Simulation summary

Calculations on a B substitutional on C paired with an O substitutional on C in 4H-CSi (4H polytype, charge +1, on the C site with 4 Si at 1.89 Å and the C site with 4 Si at 1.88 to 1.90 Å, atom: O with 4 Si at 1.89 to 2.33 Å, part of the defect) with r²SCAN yield an O Bader charge q (ground state) of -1.66 e.

With r²SCAN, we obtain for an Al substitutional on Zr paired with a C substitutional on O in monoclinic HfO4Zr (space group Pc) (polar orthorhombic, layer-by-layer Hf/Zr ordering on (001), defect charge +3, O site (nearest neighbors: 2 Zr at 2.04–2.16 Å, 1 Hf at 2.13 Å)) a Bader partial charge q on one oxygen atom lying 1.9 Å from the defect center of -1.28 e, a Bader partial charge q on one oxygen atom lying 2.0 Å from the defect center of -1.31 e, a Bader partial charge q on one oxygen atom lying 2.3 Å from the defect center of -1.43 e, a mean QTAIM charge q(O) of 2 atoms 2.4 Å from the centre of the defect of -1.44 e, a Bader partial charge q on one oxygen atom lying 2.6 Å from the defect center of -1.41 e and a Bader partial charge q on one oxygen atom lying 2.9 Å from the defect center of -1.31 e.